Simulation summary

Formula; Space group; Case; Method; Remark; Result
amorphous indium-gallium oxide (1:2 In:Ga); -; "Ga atom (bonded to 4 O; 2.63 Å from the defect) at an O vacancy (charge 0; the missing O was bonded to 3 Ga; nearest metals Ga at 1.5 Å, Ga at 1.6 Å, Ga at 2.6 Å, In at 3.1 Å and Ga at 3.4 Å)"; HSE06 on r²SCAN geometries; "such values missed their lab check; a learned potential made the glass"; ⁷¹Ga quadrupolar coupling constant C_Q 17.3 MHz
amorphous In2O3; -; "O atom (bonded to 3 In; to 4 In without the defect; 2.56 Å from the defect) at an O vacancy holding one H (charge +1; as H on metal; the missing O was bonded to 4 In; nearest metals In at 2.0 Å, In at 2.1 Å, In at 2.2 Å, In at 2.9 Å and In at 3.5 Å)"; r2SCAN meta-GGA; "not checked against measurements; a learned potential made the glass; without the cell's charged background, about 0.2 eV higher per unit of positive charge; with the core hole its sign may differ"; "ΔE_B(O 1s, initial state) with respect to the pristine-film O average -0.07 eV; initial-state O 1s core-level binding energy shift relative to the same atom in the defect-free structure -0.15 eV"
pristine Al(111); -; ordered monolayer of the amine C18H39N (R-NH2 → RNH2*, R = octadecyl), 4.84 molecules per nm², 1 per cell; BEEF-vdW on rev-vdW-DF2 geometries; not checked against measurements; work function Φ of the uncoated substrate 4.32 eV
tetragonal (P42/nmc) Hf0.5Zr0.5O2 with Y on 6.25% of the cation sites and H on 3.12% of the anion sites; -; stress-free, one quasi-random Hf15Zr15Y2O62H2 cell; r²SCAN+rVV10; not checked against measurements; "minimum pseudocubic lattice parameter 5.075 Å; middle pseudocubic lattice parameter 5.086 Å; maximum pseudocubic lattice parameter 5.182 Å"
bimolecular gas-phase exchange ZnCl2 + SiH(CH3)3 → ZnHCl + SiCl(CH3)3; -; -; ωB97M-V//ωB97X-D3(BJ); not checked against measurements; "enthalpy of reaction at 298 K -7.6 kJ/mol; reaction Gibbs energy Δ_rG at 100 °C and 1 bar -8.4 kJ/mol; reaction Gibbs energy Δ_rG at 200 °C and 1 bar -9.0 kJ/mol; reaction Gibbs energy Δ_rG at 300 °C and 1 bar -9.8 kJ/mol; reaction Gibbs energy Δ_rG at 400 °C and 1 bar -10.7 kJ/mol"
amorphous gallium-zinc oxide (2:1 Ga:Zn); -; O atom (neighbours Ga at 1.87 Å (which has 4 O), Ga at 1.89 Å (4 O), Ga at 2.15 Å (5 O)), defect-free, quenched sample 5; r2SCAN meta-GGA; "not checked against measurements; a learned potential made the glass"; ΔE_B(O 1s, initial state) with respect to the pristine-film O average 0.01 eV
cubic platinum dialuminide (PtAl2); Fm-3m; Nb on the Al site; RPBE on r²SCAN geometries; not checked against measurements; heat of solution of niobium (references: bulk Nb and bulk Al) 1.40 eV
the reaction SiH2I2* → SiH2I* + I* on Si-terminated IrSi(011) (axes b < a < c) precovered with 2.5 CH2CHCH2 per nm²; -; 1.57 nm² cell; r²SCAN+rVV10//rev-vdW-DF2; "the same calculation in rev-vdW-DF2 missed its lab check on clean surfaces' barriers; the saddle is mainly another motion than the bond's breaking; it binds differently on the clean surface; the clean surface's value is doubtful"; coverage-induced shift of the transition-state energy from its clean-surface value, both relative to the gas phase 0.95 eV
amorphous Ga2O3; -; one triplet O2 molecule; rev-vdW-DF2 on r²SCAN+rVV10 geometries; "not checked against measurements; a learned potential made the glass; the search can miss sites where the gas takes an electron or reacts; in some cells the gas only turns or shifts at the saddle, or the gas is partly an ion, which semilocal DFT favours, or some of the gas's spin passes to the glass, or the barrier is only a lower bound for its path, or a lower path may be missing"; "overall permeation barrier along the optimal minimum-energy path (MEP) through the glass, referenced to the isolated gas species (5-cell median) 3.29 eV; median diffusion activation energy E_D (5 cells, maximum along the most favourable pathway through the glass, measured from the most stable site) 2.41 eV"
amorphous gallium-zinc oxide (1:2 Ga:Zn); -; "O atom (bonded to 2 Ga and 2 Zn; 3.23 Å from the defect) at interstitial H (charge -1; as a hydroxyl; nearest metals Zn at 2.4 Å, Zn at 2.4 Å, Zn at 2.4 Å, Zn at 2.7 Å and Ga at 2.9 Å)"; HSE06 on r²SCAN geometries; "such values missed their lab check; a learned potential made the glass; it may ionize in a larger cell; metals trap two of the electrons, and in HSE06 such forms are almost never as stable as charge +1; includes a lasting rearrangement of the glass; the sign means little, as η is near 1"; ¹⁷O quadrupole coupling C_Q (eQV_zz/h) -2.23 MHz
InAlP2 (P-4m2) with Zn on 6.25% of the In sites (6.8×10²⁰ cm⁻³); -; ordered alloy, periodic array of neutral dopants, at the undoped r2SCAN lattice, no spin-orbit coupling; LAK on r²SCAN geometries; the same calculation in HSE06 missed its lab check; calculated E_g(doped) − E_g(undoped), taken between host-like band edges -0.013 eV
4H-SiC; P63mc; Mg on Si's site next to interstitial H, on the quasi-cubic site of Si, net spin 1 μB at charge 0 and 0 μB at charge -1; r2SCAN meta-GGA; such barriers missed their lab check, and real ones can be far lower; "classical barrier for hole capture at charge state -1 (configuration-coordinate diagram) 0.12 eV; Marcus-theory energy barrier to hole capture, initial charge -1 0.06 eV"
rhombohedral yttrium oxyfluoride; -; Ir on the Y site; r²SCAN with HSE06 band edges; -; "ZPL of the conduction-band-to-defect transition (initial charge state 0) 3.52 eV; reorganization energy for electron capture by the q = 0 defect 1.19 eV; average phonon energy ⟨ħω⟩ for electron trapping at a defect of charge 0 73 meV; Huang–Rhys factor (lower bound) for electron capture in the 0 charge state 16.3; classical CC-diagram barrier to nonradiative electron trapping by a defect of charge 0 1.14 eV; emission linewidth at room temperature for electron capture by the 0 charge state 0.74 eV"
alpha-quartz silicon dioxide; -; defect pair of an interstitial Na atom and Zr on the Si site, charge 0, spin 1/2, about C1 symmetry, nucleus: Zr with 4 O at 1.97 to 2.06 Å, part of the defect and with the most spin; PBEsol on HSE06 geometries; "hardly checked against measurements for such a metal; this charge is never the stable one; the orbital term is left out, and may be large; the isotropic part lacks core polarization"; anisotropic component (A∥ − A_iso)/2 of the ⁹¹Zr hyperfine tensor 11.8 MHz
monoclinic ZrO2; P21/c; Ge on Zr's site next to Mg on Zr's site, charge -1, spin 1/2, about C1 symmetry, nucleus: Zr with 7 O at 2.04 to 2.29 Å, 6.69 Å from the atom with the most spin; HSE06 hybrid DFT; "this charge is never the stable one; the isotropic part is numerically unsure by about 3 MHz; the isotropic part lacks core polarization"; isotropic ⁹¹Zr HFCC -1.07 MHz
O on N's site with added H near the interface of pseudomorphic Al0.25Ga0.75N on GaN(0001); -; 4.2 Å into the GaN from interface 1, the Ga face, (0001), of GaN against Al0.25Ga0.75N; HISS; "one site in one model; the passivant doesn't stay bonded at the defect; not checked against measurements"; "H binding energy E_b (free-atom reference, E_F at the GaN VBM, positive = bound) 3.05 eV; binding energy relative to an isolated H atom with the Fermi level at midgap of GaN (positive = bound) 1.02 eV; E_bind(H) (isolated-atom reference, exothermic positive, E_F = E_CBM of GaN) 1.59 eV"
thermal ALD of TiSi2 on Si/Ti-terminated C54-TiSi2(131) (axes a < b < c) from Ti(N(CH3)2)2Cl2, then SiCl4, then H2; -; doses: 10 Pa for 2 s then 100 Pa for 10 s then 100 Pa for 10 s, with 5 s purges; a mean-field microkinetic model on RPBE//rev-vdW-DF2 (worse than guessing on published processes); "this model missed its lab check; growth from the precursor alone may be false; the model has no sink for the precursor's carbon, so any that stays limits growth; saturation is unsure, as dense layers rebuild the surface; no growth of TiSi2; that may be false, as this functional puts deposition too far uphill"; "net GPC (Si, 100 °C) 0.00 atoms/nm²; net GPC (Ti, 100 °C) 0.00 atoms/nm²; net GPC (Si, 200 °C) 0.00 atoms/nm²; net GPC (Ti, 200 °C) 0.00 atoms/nm²; net GPC (Si, 300 °C) 0.0053 atoms/nm²; net GPC (Ti, 300 °C) 0.0088 atoms/nm²"
loss of one H atom from adsorbed H2O2 to the Mo(110) surface, leaving OOH* and H*, at a CO precoverage of 12.5 per nm²; -; 1.12 nm² cell; harmonic transition-state theory on rev-vdW-DF2; "this method missed its lab check on clean surfaces' barriers; the barrier may be far too high, as the path may not begin at the reactant's lowest pose; any barrier to entering the layer is left out; only an estimate, as no saddle converged; may be too fast, as any rise to the separated fragments isn't counted; a reactant or product has no intact minimum"; common logarithm of the reaction probability per surface collision from the gas phase at 300 °C, layer blocking not included -3.3
carbon substituting for oxygen together with added hydrogen near the amorphous SiO2/amorphous InGaZnO4 interface; -; 2.5 Å into the amorphous InGaZnO4 from interface 2; HISS; "one site in one model; shallow levels aren't counted; the passivant doesn't stay bonded at the defect; includes a wider rearrangement of the stack"; "equilibrium charge state for E_F = E_VBM of a-InGaZnO4 7 e; stable defect charge for the Fermi level at the bottom of the conduction band of amorphous InGaZnO4 -1 e"
aqueous cleavage of the Si-O bond of Si(OH)3-OPO(OH)2 (a cluster model of phosphosilicate glass) by two HF; -; 3 further explicit waters, etchant at 1 mol/L, its parts already together, associative path; LC-ωPBE-D3(BJ)/SMD//B3LYP-D4; this method missed its lab check; "effective activation Gibbs energy at 25 °C (maximum rise above the lowest preceding minimum, reactants included) 30.7 kJ/mol; lg(k/s⁻¹) per bond from Eyring theory at 25 °C and c(preassociated etchant) = 1 mol/L 7.4"
γ-InSe (R3m) with Cd on 3.12% of the In sites (5.3×10²⁰ cm⁻³); -; bulk layered crystal, periodic array of neutral dopants, site beside 3 Se and 1 In (in its layer's lower half, along z), at the undoped r2SCAN+rVV10 lattice, site symmetry 3m, no spin-orbit coupling; LAK on r²SCAN+rVV10 geometries; "not checked against measurements; another form is close in energy, and other methods may prefer it"; "rigid-band Fermi energy measured downward from the valence band edge of the dopant-free host at matched hole density 0.310 eV; D(E_F) for rigid bands of the pure host at matched hole density 2.9e+21 per eV per cm³"
cubic ordered In0.25Al0.75As; P-43m; Cu on the In site, an ordered alloy; r2SCAN meta-GGA; -; copper Bader net charge at a total defect charge of -2 0.21 e
β-ZrF4(100) bearing one additional ZrF4 unit; -; "ligand transfer F* + SiCl4 → Cl* + SiFCl3, which hands Cl to the added Zr atom (originally bonded to 6 F; already with 2 Cl in place of as many F), 1.54 nm² cell"; r²SCAN+rVV10; this method missed its lab check on barriers; "forward activation barrier starting from the adsorbed reactant 0.78 eV; apparent activation barrier relative to the separated reactants 0.18 eV; E_TS − E_products(ads) 0.33 eV"
the gas-phase protolysis MoO2Cl2 + CH3SH → MoO2(CH3S)Cl + HCl; -; -; PW6B95-D3(BJ)//ωB97X-D3(BJ); the same calculation in ωB97M-V missed its lab check on activation energies; enthalpy of activation at 298 K (singlet pathway, from separated reactants) 52.1 kJ/mol